First-principles data

crystal & symmetry & case & method & remark & result \\
\hline
Ta₃AlC & Cmcm & - & r2SCAN meta-GGA & - & computed VBM–CBM gap 0.00 eV \\
(113)-oriented Ta₃Ir₄Al₂Sb₃ surface & Fmm2 & - & r2SCAN+rVV10 & may be polar & surface energy γ 2.29 J/m² \\
HfAl2Si & I4/mmm & (110) surface & r2SCAN meta-GGA & - & surface energy γ 1.48 J/m² \\
CaPt(CN)₄ & I4/m & - & r2SCAN+rVV10 & - & enthalpy of formation -0.16 eV per atom \\
BaSr₃Mn₂Ti₂O₁₂ & Pmmm & - & r2SCAN meta-GGA & - & maximum atomic magnetic moment μ_max 2.43 Bohr magnetons; magnetic polarization J 0.00 T; ferromagnetic stabilization energy relative to the lowest competing magnetic order -53.8 meV per magnetic atom \\
Zn₅Ga₁₆Ge₃As₂₄ & P2 & - & r2SCAN meta-GGA & - & mean atomic volume 22.6 Å^3/atom \\
KCu₂PSe₄ & P3₁21 & - & r2SCAN+rVV10 & - & weighted surface energy γ̄ (Wulff shape) 0.40 J/m²; fractional area of the dominant set of symmetry-equivalent faces on the Wulff polyhedron 41 %; flatness of the equilibrium crystal habit 1.13; Wulff shape elongation 1; sphericity (Wulff construction) 0.93; formation energy of a 5 nm nanoparticle -0.384 eV per atom \\
Li₂CdSe₂ & P4₂/nmc & - & the study of doping limits (r2SCAN+rVV10, against HSE06's band edges) & - & p-type pinning level E_pin − E_VBM 0.97 eV; n-type doping limit (E_CBM − E_F) 0.41 eV; doping limit (lesser of n-type and p-type) 0.41 eV \\
TcIr₃ & Pm3̄m & - & r2SCAN meta-GGA & - & incompressibility 372 GPa \\
LaPd₃Si₂ & P6/mmm & - & r2SCAN meta-GGA & - & crystallographic density D_x 8.02 g/cm3; energy above the convex hull of competing phases 146 meV/atom; atomization energy per atom 5.02 eV per atom; DOS(E_F) 0.88 per eV per atom \\
Ba₂CaZrH₂O₄ & P4/mbm & - & r2SCAN meta-GGA & - & crystallographic density D_x 5.02 g/cm3; atomization energy per atom 5.38 eV per atom \\
Sc₃Zr₃Ni₂ & Cm & - & r2SCAN meta-GGA & - & energy above the convex hull of competing phases 44 meV/atom; DOS(E_F) 1.08 per eV per atom \\
CuMg₂GaTe₄ & I4̄2m & - & HSE06 hybrid DFT & - & computed VBM–CBM gap 1.90 eV \\
Sc₃TaN₄ & Cmmm & - & r2SCAN+rVV10 & - & magnetization M 0.00 μ_B/atom \\
MgZnSe₂ & Pna2₁ & - & the study of doping limits (r2SCAN+rVV10, against HSE06's band edges) & - & p-type pinning level E_pin − E_VBM -0.05 eV; n-type doping limit (E_CBM − E_F) 0.09 eV \\
MnCoPtSn & Pmmn & - & r2SCAN meta-GGA & - & mean atomic volume 15.1 Å^3/atom \\